DFT results

Compound; Space group; System; Functional; Remark; Result; observed
MnFeAs; No. 216; (110) facet, film thickness 3.8 Å; r2SCAN; -; "density of states within about 0.2 eV of the Fermi level 0.501 states/eV per atom; spin polarisation near the Fermi level -40.73 %; largest spin moment on one atom 4.091 μB"; -
BaPt4Si4; No. 87; (001) facet, film thickness 6.9 Å; r2SCAN; -; density of states within about 0.2 eV of the Fermi level 0.427 states/eV per atom; -
BaGe3; No. 139; Sr(Ba) center (12-fold site), 1/8 substitution; r2SCAN; -; density of states within about 0.4 eV of the Fermi level 0.383 states/eV per atom; -
Cd2Zn2S3Te; R3m; (11-20) surface, 6.1 Å film; WC; -; calculated smallest direct gap 1.996 eV; -
La2Pd6Al; No. 166; (10-11) facet, film thickness 9.6 Å; HSE06; -; work function 3.71 eV; -
Mn5FeCo6; Cmmm; (010) surface, 6.0 Å film; r2SCAN; -; work function 4.42 eV; -
CaC6; No. 194; -; r2SCAN; -; density of states within about 0.4 eV of the Fermi level 0.202 states/eV per atom; -
Ti3Fe2Pd; No. 123; (110) facet, film thickness 6.1 Å; r2SCAN; -; "mean distance to the nearest neighbour 2.497 Å; distance between the film's outermost nuclei 4.322 Å; shortest distance between two atoms 2.365 Å"; -
Ho2SbO2; No. 139; (100) facet, film thickness 3.8 Å; PBEsol; doubtful; spin polarisation near the Fermi level -51.74 %; -
YScGe2; No. 26; Sc(Y)^{0} center, 32-atom supercell, elemental reference states; LDA; doubtful: it includes the strain energy of another functional's geometry; defect formation energy 0.34 eV; -
ZnTa2O6; No. 44; (100) facet, film thickness 8.4 Å; PBEsol; -; ionization potential 6.93 eV; -
LuHCl; No. 166; two-dimensional crystal, N = 2 layers; rVV10; -; calculated band gap 0.00 eV; -
Ag2FeGeSe4; Pmn21; neutral Se vacancy (site 3 of 3), 32-atom cell; r2SCAN; -; "net spin moment of the cell 0.004 μB; largest spin moment on one atom 3.359 μB"; -
Ti2ZnAl3; -; (100) thin film, film thickness ~8 Å, plane indexed on the ordered lattice, Sn replacing the outermost Al atoms; WC; -; work function 4.19 eV; -
Zn3STe2; No. 44; -; PBEsol; without LO-TO splitting; top optical phonon 302 cm⁻¹; -
C; Fd-3m; -; PET-OMAD-S (machine-learned potential); -; "longitudinal speed of sound in a polycrystal 17.21 km/s; transverse speed of sound in a polycrystal 11.51 km/s; elastic Debye temperature 2108 K"; longitudinal speed of sound = 18500 m/s (diamond), transverse speed of sound = 12300 m/s (diamond), Debye temperature = 2230 K (diamond, limit as T approaches 0 K)
AuCd-type NbPt; -; (100) facet, film thickness 9.2 Å; PBEsol; -; density of states within about 0.2 eV of the Fermi level 1.027 states/eV per atom; -
kutnohorite CaMnC2O6; -; Bi(Ca) center, 1/4 substitution; LAK; -; "net spin moment of the cell 21 μB; largest spin moment on one atom 4.573 μB"; -
Sc3Ru2Au; P4/mmm; -; HISS; -; density of states within about 0.2 eV of the Fermi level 0.373 states/eV per atom; -
Zr2Ti2PdAu; No. 119; -; r2SCAN; -; bulk modulus 134 GPa; -
Cd2HgS2Se; No. 119; Se(S)^{0} center, 30-atom supercell, elemental reference states; PBEsol; -; defect formation energy 0.09 eV; -
TaNb12Sb3; No. 47; -; r2SCAN; -; "lattice constant a 5.280 Å; lattice constant b 5.287 Å; lattice constant c 10.56 Å"; -
Sc4AsPSe2; No. 10; -; OFR2; -; density of states within about 0.4 eV of the Fermi level 0.413 states/eV per atom; -
Ba3CaTe4; No. 13; Ar(i)^{0} center, 32-atom supercell, elemental reference states; r2SCAN; -; defect formation energy 2.06 eV; -
Fe3Ga2; No. 166; (11-20) facet, film thickness 4.0 Å; PBEsol; -; calculated band gap 0.00 eV; -
LaScGeO5; No. 15; S(O) center (site 1 of 3), 10% S substitution; HSE06; -; "lattice constant a 6.856 Å; lattice constant b 9.464 Å; lattice constant c 7.978 Å; mean distance from the doped site to its 3 nearest neighbours 2.472 Å; change in volume per atom 9.642 %"; -
GaAl5P6; No. 115; Ga(Al)^{0} center (site 3 of 3), 48-atom supercell, elemental reference states; AM05; doubtful: it includes the strain energy of another functional's geometry; defect formation energy 0.28 eV; -
CaCu2O4; Pmna; -; DD-PBE0; -; "calculated widest gap near the Fermi level 2.444 eV; calculated gap between filled and empty levels 2.444 eV"; -
NbMo3Fe8; No. 156; Ni(Fe) center (site 4 of 4), 1/24 substitution; PBEsol; doubtful: the cells may be in different spin or electronic states, so their differences needn't come from the stated change; "density of states within about 0.4 eV of the Fermi level 1.277 states/eV per atom; spin polarisation near the Fermi level 5.00 %; net spin moment of the cell 13.6 μB; largest spin moment on one atom 1.089 μB"; -
RbLiCl2; No. 63; -; HSE06; -; "calculated widest gap near the Fermi level 6.581 eV; calculated gap between filled and empty levels 6.581 eV"; -
Ti3MoCo2; -; (101) thin film, ~9 Å thick ({310} of the parent cubic lattice), outermost Co replaced by Ir; PBEsol; -; "mean distance to the nearest neighbour 2.514 Å; height between the outermost atoms 7.369 Å; distance from a replaced site to the nearest atom of the rest of the film 2.473 Å"; -
Ca2CdAsBi; No. 36; (010) facet, film thickness 8.1 Å; N12; -; surface energy 0.63 J/m²; -